DFT results

YNiBi (110) with an YIr2 (110) overlayer was studied in r²SCAN+rVV10 with HSE06 band edges (remark: this method failed a lab check: a barrier's change between two metals on one substrate), where its Schottky barrier to the conduction band equals 0.29 eV and its Schottky barrier to the valence band equals -0.08 eV.
an a-Ti0.8Sc0.2O1.38N0.35/GaN gate stack was studied in r²SCAN with hybrid band edges (remark: a learned potential made the glass; this method failed a lab check: barrier for electrons), where its electron tunneling barrier equals 0.408 eV.
an Al (001) coating on corundum-type Al2O3 (01−12) was studied in r²SCAN+rVV10 with HSE06 band edges, where its Schottky barrier to the conduction band equals 3.32 eV. In the lab, Al on Al2O3 shows a Schottky barrier for electrons of 2 eV (passive or anodic film on its parent metal, in electrolyte, internal photoemission).
Within r²SCAN with HSE06 band edges, VPt3 on GaN(0001) (remark: this method failed its lab check) is found to have a Schottky barrier to the conduction band of 1.37 eV and a Schottky barrier to the valence band of 1.78 eV.
boron replacing silicon at the interface between NiSi(001) and Si(001) (areal density 1.12 × 10¹⁴ cm⁻²) was studied in DFT-HSE06 (remark: another sort of site lies lower; an idealized interface; the same calculation in r2SCAN failed its lab check), where its electron Schottky barrier height equals 0.91 eV and its Schottky barrier height to p-type material, φBp equals 0.24 eV.
Within r²SCAN+rVV10 with HSE06 band edges, P63/mcm Hf5Ge3(10-10) on P213 FeSi(110) (remark: this method failed a lab check: a barrier's change between two metals on one substrate) is found to have a Schottky barrier to the conduction band of 0.78 eV and a Schottky barrier to the valence band of 0.67 eV.
Within r²SCAN with HSE06 band edges, the Mg2Au/3C-SiC (110) interface (remark: this method failed its lab check) is found to have a Schottky barrier to the conduction band of 0.82 eV and a Schottky barrier to the valence band of 1.40 eV.
Within r²SCAN+rVV10 with HSE06 band edges, B4C (010) with a WSi2 (101) overlayer (remark: this method failed a lab check: a barrier's change between two metals on one substrate) is found to have a Schottky barrier to the conduction band of 2.15 eV and a Schottky barrier to the valence band of 1.64 eV.